{"compound": "Sr2AsCl", "space_group": "Pnma", "method": "r2SCAN", "magnetic moment per atom [μB per atom]": 0.00}